compound	symmetry	system	theory	remark	result
thermal ALD of TiSi2 on Si-terminated C54-TiSi2(111) from TiCpCl3, then SiH4	-	doses: 10 Pa for 2 s then 100 Pa for 10 s, with 5 s purges	a mean-field microkinetic model on RPBE//rev-vdW-DF2 (worse than guessing on published processes)	this model missed its lab check; the model has no sink for the precursor's carbon, so any that stays limits growth; saturation is unsure, as dense layers rebuild the surface; no growth of TiSi2; that may be false, as this functional puts deposition too far uphill	net Si gain per ALD cycle at a substrate temperature of 100 °C 0.00 atoms/nm²; net Ti gain per ALD cycle at a substrate temperature of 100 °C 0.00 atoms/nm²; net Si gain per ALD cycle at a substrate temperature of 200 °C 0.00 atoms/nm²; net Ti gain per ALD cycle at a substrate temperature of 200 °C 0.00 atoms/nm²; net Si gain per ALD cycle at a substrate temperature of 300 °C 0.00 atoms/nm²; net Ti gain per ALD cycle at a substrate temperature of 300 °C 0.00 atoms/nm²
gas-phase dissociative ionization e⁻ + HfF2(NMe2) → HfF(NMe2) + F⁺ + 2 e⁻	-	-	B2GP-PLYP-D3(BJ)//ωB97X-D3(BJ)	not checked against measurements	0 K thermochemical threshold energy 24.11 eV
gas-phase reaction PMe2F → PMe2 + F	-	-	a collision-limit estimate on CCSD(T)//PBE0-D3(BJ)	not checked against measurements	upper-bound log10 k(p→∞) at 200 °C, with k in s⁻¹ -37.4; upper-bound log10 k(p→∞) at 300 °C, with k in s⁻¹ -27.9; upper-bound log10 k(p→∞) at 400 °C, with k in s⁻¹ -21.2
F adatom overlayer on Si-terminated WSi2(112) (tetragonal phase)	-	1.24 nm² surface supercell	rev-vdW-DF2	not checked against measurements	mean reaction energy per adsorbate for forming the adlayer from F2(g), at 0.8 nm⁻² -4.48 eV; mean reaction energy per adsorbate for forming the adlayer from F2(g), at 2.4 nm⁻² -4.44 eV; mean reaction energy per adsorbate for forming the adlayer from F2(g), at 4.8 nm⁻² -4.37 eV
amorphous In-Ga-Zn oxide (In:Ga:Zn = 5:1:6)	-	In atom (neighbours O at 2.01, 2.04, 2.12 and 2.31 Å; nearest metal Zn at 3.07 Å; 2.22 Å from the defect) at an O vacancy (charge +2; the missing O was bonded to 2 In and 1 Ga; nearest metals In at 2.2 Å, Ga at 2.5 Å, Zn at 3.2 Å, Zn at 3.3 Å and In at 3.3 Å)	HSE06 on r2SCAN geometries	such values missed their lab check, which had only other elements; a learned potential made the glass; includes a lasting rearrangement of the glass	¹¹⁵In quadrupolar coupling constant C_Q 524 MHz; η (EFG) 0.69
Cl on an Al site at the Σ5 (310)[001] symmetric tilt grain boundary of θ-phase CuAl2	-	Al-site substitution, d = 1.3 Å from the GB plane, GB area per solute 0.91 nm²	r2SCAN	not checked against measurements; the solute relaxes over 1 Å off that site	solute segregation energy, referenced to a substitutional site in bulk CuAl2 (negative values favour segregation) 0.02 eV
the gas-phase reaction Se(OiPr)2 + NH3 → Se(NH2)(OiPr) + iPrOH	-	-	PBE0-D3(BJ)	not checked against measurements	ΔH(298 K) of reaction -5.1 kJ/mol; reaction entropy change at 298 K, 1 bar 41 J/(mol K)
unmodified copper (111)	-	ordered monolayer of the phosphonic acid C18H39O3P (R-PO(OH)2 → RPO3H* + ½ H2, R = octadecyl), grafting density 5.21 molecules/nm², 2 per simulation cell	optB88-vdW on rev-vdW-DF2 geometries	not checked against measurements; noisy by about 0.05 eV	work function of the surface without the monolayer 5.10 eV
Mg-Zr co-doped wurtzite GaN with 8.33% Mg and 8.33% Zr on the cation sites	-	(0001) film, +2% epitaxial strain, one Ga40Mg4Zr4N48 SQS supercell	r2SCAN+rVV10	not checked against measurements	clamped static relative permittivity perpendicular to the c axis 10.75; static dielectric tensor component ε_33 at fixed strain 12.95
a-HfO2 with a surface OH coverage of 6.7 per nm²	-	reaction OH* + triazole → C2H2N3* + H2O (triazole = 1,2,4-triazole), 1.19 nm² surface unit cell	ωB97M-V//r2SCAN+rVV10	r2SCAN+rVV10 missed its lab check on barriers; a lower path may exist; one patch of a glass that a learned potential made	activation barrier relative to the adsorbed state 0.85 eV; TS energy relative to separated reactants -0.75 eV
reactant complex of the gas-phase reaction Mo(MeCp)(CO)2(NO) + Si(OH)4 → Mo(OSi(OH)3)(CO)2(NO) + MeCpH	-	singlet; second reactant: a molecular model of a silanol, in a model with no Si-H; surface modeled: silica; MeCpH: 1-methylcyclopentadiene	r2SCAN-D4//ωB97X-D3(BJ)	not checked against measurements	relative enthalpy at 298 K (vs. separated reactants) -27.9 kJ/mol
wurtzite gallium(III) nitride	P63mc	V_Ga, charge -2, spin 1/2, about Cs symmetry, nucleus: Ga with 4 N at 1.92 to 1.96 Å, 1.92 Å from the atom with the most spin, mean of 2 alike	HSE06	the isotropic part lacks core polarization	⁶⁹Ga principal hyperfine coupling constant (smallest in magnitude) -100 MHz; middle principal value of A(⁶⁹Ga) by magnitude -103 MHz; largest-magnitude principal value of the ⁶⁹Ga hyperfine tensor -104 MHz
aluminum arsenide	F-43m	Frank partial of interstitial type, b = 1/3⟨111⟩, ξ = ⟨110⟩, SF plane (111), best core geometry from the search, dipole configuration under periodic boundary conditions, core spacing 19 Å	r2SCAN	not checked against measurements; the cell has little or no gap, so it may not be converged	most acute bond angle at the arsenic core 75 deg; upper limit of the bond-angle range at the As core 162 deg
gaseous PF5	-	name: phosphorus pentafluoride	binary-encounter-Bethe (BEB) theory on Hartree-Fock orbitals with an ωB97M-V threshold	not checked against measurements; its ionization threshold is unsure	total ionization cross section at an incident electron energy of 20 eV 0.316 Å²; total ionization cross section at an incident electron energy of 30 eV 2.15 Å²; total ionization cross section at an incident electron energy of 50 eV 4.69 Å²; total ionization cross section at an incident electron energy of 70 eV 5.93 Å²; total ionization cross section at an incident electron energy of 100 eV 6.65 Å²; total ionization cross section at an incident electron energy of 200 eV 6.41 Å²
peroxide defect (q = +2) formed by hole self-trapping in amorphous In-Ga oxide with In:Ga = 1:1	-	on atoms at most a few Å from an O site at the VB maximum, starting bond distances to Ga/In/In = 1.85/2.06/2.16 Å	DD-PBE0	a learned potential made the glass; not checked against measurements, and a related check on crystals missed; one site in one model	E_c − ε(0/2+) 2.07 eV; ε(0/2+) − E_v 1.64 eV
single Rh adatom on the mixed Rh/Si-terminated B20-RhSi(100) surface	-	bulk-truncated surface, most stable termination	PBEsol + transition-state theory with r2SCAN vibrations	the same calculation in r2SCAN missed its lab check on pure metals' adatoms; a lower path may exist	log₁₀ defect diffusivity (cm²/s) at 300 °C along the faster of two perpendicular in-plane axes -10.1; stoichiometric-crystal log₁₀ of the surface mass-transport coefficient δD in cm³/s at 100 °C, along the easier of two perpendicular surface diffusion directions -41.0; stoichiometric-crystal log₁₀ of the surface mass-transport coefficient δD in cm³/s at 300 °C, along the easier of two perpendicular surface diffusion directions -29.9; stoichiometric-crystal log₁₀ of the surface mass-transport coefficient δD in cm³/s at 400 °C, along the easier of two perpendicular surface diffusion directions -26.8
perovskite SrTiO3	-	(110) film clamped to the lattice of SrRuO3, space group Cc, pseudocubic axes a ≤ b, single domain at 0 K and fixed strain	LDA	the same calculation in r2SCAN+rVV10 missed its lab check; functionals disagree on how polar it is; seems to include a switch that may be irreversible; the cell is polar, so this may be a frozen ferroelectric's response; omits the quantum motion that keeps real SrTiO3 non-polar	effective dielectric constant perpendicular to the film plane over a ±1 MV/cm field range 245; induced OOP polarization at 1 MV/cm (dielectrically stiffer sense) 17.42 μC/cm2; energy density ∫E dP on charging to 1 MV/cm in the stiffer of the two out-of-plane directions 5.80 J/cm³
gas-phase reaction Sc(tBu)3 → ScH(tBu)2 + Me2C=CH2	-	-	CCSD(T)//PBE0-D3(BJ)	not checked against measurements	ΔH(298 K) of reaction 93.0 kJ/mol
the reaction PH2* → PH* + H* on Co(0001)	-	-	optB88-vdW//rev-vdW-DF2	the same calculation in rev-vdW-DF2 missed its lab check; the saddle is mainly another motion than the bond's breaking	activation energy (E_a) relative to the adsorbed reactant state 0.10 eV
α-aluminum(III) oxide	-	bismuth at the aluminum position, with 1 × 10²⁰ cm⁻³ of charge-neutral defects	PBEsol (partly with r2SCAN force constants) + T-matrix and Boltzmann transport	the same calculation in r2SCAN missed its lab check	average inverse phonon lifetime due to defects at 2 THz 13 ns⁻¹; average inverse phonon lifetime due to defects at 3 THz 500 ns⁻¹; average inverse phonon lifetime due to defects at 4 THz 180 ns⁻¹; average inverse phonon lifetime due to defects at 6 THz 120 ns⁻¹; average inverse phonon lifetime due to defects at 8 THz 150 ns⁻¹; average inverse phonon lifetime due to defects at 12 THz 210 ns⁻¹
an isolated pair of neutral Al and Cu atoms	-	lowest electronic state found, head-on collision, by centre-of-mass energy	scalar-relativistic r2SCAN	not checked against measurements	minimum internuclear distance at a collision energy of 1 eV 1.660 Å; minimum internuclear distance at a collision energy of 3 eV 1.559 Å; minimum internuclear distance at a collision energy of 10 eV 1.357 Å; minimum internuclear distance at a collision energy of 30 eV 1.122 Å; minimum internuclear distance at a collision energy of 100 eV 0.878 Å; minimum internuclear distance at a collision energy of 300 eV 0.670 Å
metallic rhodium	Fm-3m	slip by 1/6[11-2] on (111), 3% out-of-plane compression, with work against the resulting constant stress counted in the energy	PBEsol on r2SCAN geometries	not checked against measurements	unstable stacking-fault energy, relaxed only along the normal 629 mJ/m²; GSFE at full slip (normal relaxation only) 217 mJ/m²
perovskite SrTiO3 with 1 Hf for Ti in 4 formula units	-	(001) film at +3% biaxial strain, space group P2	HSE06 on r2SCAN+rVV10 geometries	not checked against measurements; for one orientation of the dopants	computed band gap E_g 4.24 eV
4H-silicon carbide	-	F_i–F_i complex, 4H polytype, charge -1, spin 1/2, about Cs symmetry, nucleus: Si with 4 C at 1.85 to 1.89 Å, 4.36 Å from the atom with the most spin, mean of 2 alike	HSE06	this charge is never the stable one	atomic spin population (Voronoi partitioning) 0.011 electrons; s-orbital spin population in the atom's PAW sphere 0.002 electrons; PAW-sphere p spin population of the atom 0.006 electrons; atomic d spin population ρ_d (PAW sphere) 0.001 electrons
atomic Cl adsorbed on fluorinated β-Ga2O3(010), with 2.9 terminal F and 8.7 bridging F per nm²	-	surface concentration 0.73E14 cm-2	ωB97M-V//r2SCAN+rVV10	not checked against measurements; the surface is metastable, as it has a lower form	adsorption energy E_ads (negative = exothermic) -0.64 eV; adsorption energy with respect to 1/2 Cl2(g) 0.61 eV
substitutional Co at the Ir site of the Σ5 (310)[001] symmetric tilt grain boundary in CsCl-type IrAl	-	Ir-site substitution at the site of greatest compression, GB area per solute 0.85 nm²	r2SCAN	not checked against measurements	solute segregation energy, referenced to a substitutional site in bulk IrAl (negative values favour segregation) 0.34 eV
dissociative electron attachment to gas-phase SiHCl2 yielding Cl⁻ and SiHCl	-	-	CCSD(T)//ωB97X-D3(BJ)	not checked against measurements	0 K thermochemical threshold energy -0.24 eV
LaCl3(10-10)	-	reaction La* + 3 Cl* + CH4(g) → La vacancy + LaCl2(CH3)(g) + HCl(g) at a top La atom (originally bonded to 8 Cl), 1.96 nm² cell	rev-vdW-DF2//r2SCAN+rVV10	r2SCAN+rVV10 missed its lab check on which materials etch	overall reaction energy per removed atom 7.17 eV
α-cristobalite SiO2(101) slab terminated with F at an areal density of 4.9 nm⁻²	-	etch step (*O)2SiF2 + HF(g) + HF(g) → (*O)SiF3 + *OH + HF(g) (HF breaking the Si-O back bond, with a second HF as the proton's relay; once the site has reacted with 1 HF), 1.63 nm² supercell	r2SCAN+rVV10	charges from the smooth valence density	Bader charge of the reacting Si atom at the transition state 3.29 e; Bader charge of the reacting O atom at the transition state -1.55 e
tetragonal (P42/nmc) HfO2 with Sc on 3.12% of the cation sites and Ta on 3.12% of the cation sites	-	stress-free, one quasi-random Hf30ScTaO64 cell	r2SCAN	not checked against measurements; the tetragonal cell has distorted in this method	smallest of the three pseudocubic lattice parameters 5.061 Å; intermediate pseudocubic lattice parameter 5.085 Å; pseudocubic long-axis length 5.196 Å
gas-phase reaction BMe3(NHMe2) → BMe3 + HNMe2	-	-	a collision-limit estimate on ωB97M(2)//PBE0-D3(BJ)	not checked against measurements	upper-bound log10 k(p→∞) at 200 °C, with k in s⁻¹ 10.9; upper-bound log10 k(p→∞) at 300 °C, with k in s⁻¹ 12.4
gaseous HfHF3	-	name: trifluorohydridohafnium	PBE0-D3(BJ)//ωB97X-D3(BJ)	not checked against measurements	ionization energy without geometry relaxation 11.89 eV; IP_ad 10.93 eV; adiabatic electron affinity EA_ad 0.26 eV; vertical photodetachment energy of the anion 1.68 eV